Calculated properties

formula  symmetry  case  method  remark  formation energy [eV per atom]
ordered Sr0.5Ca0.5TiO3  P4/mmm  -  LDA  doubtful: it includes the strain energy of another functional's geometry  -3.63
ordered GaTe0.25Se0.25S0.5  P3m1  -  PBE+D3(BJ)  -  -0.53
ordered CuIn0.5Al0.5O2  Imm2  -  SevenNet-l3i5+D3(BJ) (machine-learned potential)  -  -1.57
PbZnSSe  P3m1  -  PET-MAD-S 1.6 (machine-learned potential)  -  -0.65
CsPbSnCl5  Fmmm  -  MACE-MPA-0 (machine-learned potential)  -  -1.46
Hf2ZrNbSi4  Pmm2  -  PET-MAD-S 1.6 (machine-learned potential)  -  -0.46
palladium diarsenide  C2/c  -  LDA  -  -0.29
Ba3Mg2Hf3As10  Amm2  -  PBE  -  -0.60
AuInS2  P3m1  -  r2SCAN  doubtful: it includes the strain energy of another functional's geometry  -0.34
PtSSe  Cm  ordered Cm structure  r2SCAN  doubtful: it includes the strain energy of another functional's geometry  -0.42
ordered W0.5Mo0.5S0.75Te1.25  Pm  -  PBE+D3(BJ)  -  -0.43
Cd3CSe  Pmmm  -  SevenNet-l3i5 (machine-learned potential)  -  0.42
copper aluminum telluride  R-3m  -  SevenNet-l3i5 (machine-learned potential)  -  -0.15
SnSb2Te4  -  sheet  r2SCAN  doubtful: it includes the strain energy of another functional's geometry  -0.15
SrNbO3  Imma  -  PBE  -  -2.87
ordered Sc0.5In0.25Ga0.25N  P2/m  -  PET-OMat-S (machine-learned potential)  -  -0.87